The In_C defect in 4H-SiC (4H polytype, hexagonal (h) C site, charge +1, 2 unpaired electrons, no free-carrier scattering, 1e20 defects/cm³) was studied in PBEsol (partly with r2SCAN force constants) + T-matrix and Boltzmann transport (remark: the same calculation in r2SCAN missed its lab check on dopants that give free carriers; the defect's scattering is probably a little low; leaves out scattering by the defect's spin or reorientation; from a small supercell, whose images affect the defect strongly; sensitive to a small gap between the defect's levels), where its κ_lat perpendicular to c at 300 K equals 117 W/mK and its κph(300 K) along c equals 108 W/mK.